[PBE+D3(BJ)] trigonal TaSn2S3Se3 [P3m1, no. 156], 1.5 GPa: volumetric strain = -3.753 %
[DFT (LDA)] hexagonal SiO2 [P6_222, no. 180]: calculated bandgap = 5.4 eV; vs measured: SiO2 (amorphous, fused silica): band gap = 8.9 eV
[DFT (LDA)] monoclinic AuInSn3 [Cc, no. 9] (remark: doubtful: it includes the strain energy of another functional's geometry): E_f = -0.1 eV per atom
[DFT-PBEsol] orthorhombic Cu3Ni3In2Sb2 [Pmm2, no. 25], biaxially strained by -2.4% in the (001) plane: strain energy per atom = 9.938 meV per atom, mean in-plane normal stress in the tension-positive convention = -4.004 GPa
[PET-OMAD-S (machine-learned potential)] tetragonal Cs2AgBiBr6 [P4/mmm, no. 123], under uniaxial strain of +4.5% in the [100] direction: strain energy per atom = 8.885 meV per atom, uniaxial stress (tension positive) = 1.655 GPa
[DFT-PBEsol] tetragonal SnWO5 [I4mm, no. 107], 1.5 GPa: calculated minimum direct energy gap = 2.387 eV
[r2SCAN+rVV10] trigonal HfTiPtSe6 [P3m1, no. 156]: density of states within about 0.2 eV of the Fermi energy = 0.172 states/eV per atom
[DFT-PBE] trigonal Cd2OTe [P3m1, no. 156]: ⟨vF⟩ = 3.588 10⁵ m/s
[rSCAN] rhombohedral NbWAl10 [R-3, no. 148]: calculated bandgap = 0.0 eV
[DFT-r2SCAN] hexagonal ordered Si0.5Ge0.5 [P-6m2, no. 187], biaxially strained by +1.6% in the (0001) plane, cell otherwise fixed: calculated minimum direct energy gap = 0.579 eV
[DFT-r2SCAN] orthorhombic RbNiGeO4 [Pna2_1, no. 33]: net magnetization = 0.4 μB/atom
[DFT-PBEsol] monoclinic Ni2PtPd [C2/m, no. 12], biaxially strained by -3% in the (001) plane: net magnetization = 0.5 μB/atom